DFT results

Calculations on ThHgSbP in P3m1 with HSE06 (remark: without LO-TO splitting) yield a top optical phonon of 280 cm⁻¹. Calculations on Ca2TiO4 in Pnma with r2SCAN (remark: without LO-TO splitting) yield a top optical phonon of 772 cm⁻¹. With r2SCAN, we obtain for anti-Ruddlesden-Popper Sr4P2O in I4/mmm (remark: without LO-TO splitting) a top optical phonon of 379 cm⁻¹. With r2SCAN+rVV10, we obtain for the calcium magnesium nitride Ca2MgN2 in Cmc21 (remark: without LO-TO splitting) a top optical phonon of 527 cm⁻¹. With r2SCAN+rVV10, we obtain for the potassium lanthanum telluride KLaTe2 in R-3m (remark: without LO-TO splitting) a top optical phonon of 150 cm⁻¹. With HSE06, we obtain for the magnesium beryllium arsenide MgBe2As2 in P-3m1 (remark: without LO-TO splitting) a top optical phonon of 486 cm⁻¹. With r2SCAN, we obtain for Sr4N2IF in R-3m (remark: without LO-TO splitting) a top optical phonon of 445 cm⁻¹. With r2SCAN, we obtain for orthorhombic dicalcium germanide (remark: without LO-TO splitting) a top optical phonon of 231 cm⁻¹. With r2SCAN, we obtain for WBaO2F4 in Cm (remark: without LO-TO splitting) a top optical phonon of 966 cm⁻¹. With r2SCAN, we obtain for the potassium barium tantalum oxide K2BaTa2O7 in I4/mmm (remark: without LO-TO splitting) a top optical phonon of 818 cm⁻¹. Calculations on CaSb2S4 in R-3m with r2SCAN (remark: without LO-TO splitting) yield a top optical phonon of 290 cm⁻¹. With r2SCAN+rVV10, we obtain for KSbP2Se6 in P21 (remark: without LO-TO splitting) a top optical phonon of 515 cm⁻¹.